{"formula": "Pb2CdSe2Te", "sg": "Immm, No. 71", "case": "neutral Te-on-Se antisite defect, 30 atoms per supercell, pure elements as reference", "xc": "r2SCAN", "defect formation energy [eV]": 0.42}
{"formula": "ordered Ga0.25Al0.75N", "sg": "Cc, No. 9", "case": "neutral Ga-on-Al antisite defect (site 3 of 3), 32 atoms per supercell, pure elements as reference", "xc": "HSE06", "remark": "doubtful: it includes the strain energy of another functional's geometry", "defect formation energy [eV]": 1.87}
{"formula": "Sr2Cu", "sg": "C2/m", "case": "neutral O interstitial, 36-atom cell, Cu-rich", "xc": "MACE-MPA-0 (machine-learned potential)", "defect formation energy [eV]": -5.10}
{"formula": "CuInAl4O8", "sg": "F-43m, No. 216", "case": "neutral Cu-on-Al antisite defect, 56 atoms per supercell, pure elements as reference", "xc": "r2SCAN", "defect formation energy [eV]": 5.11}
{"formula": "ScHfPd6", "sg": "P63/mmc", "case": "neutral Pd vacancy (site 1 of 2), 32-atom cell, from the pure elements", "xc": "r2SCAN", "defect formation energy [eV]": 1.90}
{"formula": "Ba3AgSb2O9", "sg": "P-3m1, No. 164", "case": "neutral Ag-on-Sb antisite defect, 45 atoms per supercell, pure elements as reference", "xc": "r2SCAN", "remark": "doubtful: a missing or small moment may come from starting with too little spin, or none", "defect formation energy [eV]": 5.13}
{"formula": "In4Al4P5Sb3", "sg": "Pm, No. 6", "case": "neutral P-on-Sb antisite defect (next to 1 Al and 3 In), 64 atoms per supercell, pure elements as reference", "xc": "r2SCAN+SOC", "remark": "doubtful: it includes the strain energy of another functional's geometry", "defect formation energy [eV]": -0.65}
{"formula": "Sr2Ag5Ga3", "sg": "P-4m2, No. 115", "case": "neutral Sr vacancy defect, 30 atoms per supercell, pure elements as reference", "xc": "LDA", "remark": "doubtful: it includes the strain energy of another functional's geometry", "defect formation energy [eV]": 3.90}